DFT results

Formula, System, Method, Remark, Shortest Si–Mo bond length between adsorbate and surface [Å], Shortest Si(adsorbate)–Si(surface) bond length [Å], Shortest H–Mo bond length between adsorbate and surface [Å], Carbon–hydrogen bond length in the adsorbate [Å], Carbon–silicon bond length in the adsorbate [Å], Maximum Si–H bond distance in the adsorbate [Å]
"SiH₃CH₃ on PF₃-covered, Si-terminated Mo₃Si(110) (PF₃ coverage 3.7 nm⁻²)", supercell area of 1.35 nm², rev-vdW-DF2, "the layer rearranges into a higher form than its reference, and a lower one may exist", 2.66, 2.72, 1.79, 1.10, 1.88, 1.73